[rVV10] Bi2Al2As3I3, sheet (remark: doubtful): ionization potential = 5.20 eV
[LAK] Sr₂HfTiO₆ (Amm2, No. 38) (remark: doubtful): electron effective mass = 3.02 mₑ